Compound	Symmetry	Functional	Result
WSi$_2$ (tungsten disilicide)	Fddd	optB88-vdW	D(E) averaged from about 0.4 eV below to about 0.4 eV above E$_F$ 0.344 states/eV per atom
Ba4ZnBi5	C2/m	optB88-vdW	D(E) averaged from about 0.4 eV below to about 0.4 eV above E$_F$ 0.430 states/eV per atom
La$_2$Ni$_8$AlSi	Immm	PBEsol	D(E) averaged from about 0.4 eV below to about 0.4 eV above E$_F$ 0.594 states/eV per atom; VRH shear modulus G 59.50 GPa; aggregate Young's modulus Y (VRH) 157.1 GPa; isotropic Poisson ratio (VRH) 0.320; longitudinal sound velocity v$_l$ (polycrystalline) 5.346 km/s; polycrystalline shear wave velocity 2.748 km/s
ZrTiN$_2$	P-6	SCAN+rVV10	D(E) averaged from about 0.4 eV below to about 0.4 eV above E$_F$ 0.558 states/eV per atom
Pt$_4$SiGe	Imma	vdW-DF3-opt2	D(E) averaged from about 0.4 eV below to about 0.4 eV above E$_F$ 0.251 states/eV per atom
IrRh2Te3S6	C2/m	r2SCAN	D(E) averaged from about 0.4 eV below to about 0.4 eV above E$_F$ 0.291 states/eV per atom; VRH shear modulus G 12.58 GPa; aggregate Young's modulus Y (VRH) 36.18 GPa; maximum zone-centre phonon frequency ω$_{max}$ of the modelled cell 377.8 cm⁻¹; isotropic Poisson ratio (VRH) 0.438; longitudinal sound velocity v$_l$ (polycrystalline) 4.246 km/s
LaYZnAl	Imm2	HISS+SOC	D(E) averaged from about 0.4 eV below to about 0.4 eV above E$_F$ 0.532 states/eV per atom
VZr2Se3S3	P1	r2SCAN	D(E) averaged from about 0.4 eV below to about 0.4 eV above E$_F$ 0.308 states/eV per atom; spin polarisation of the electronic states near the Fermi level 77.90 %; highest spin magnetic moment among all atomic sites 1.174 μ_B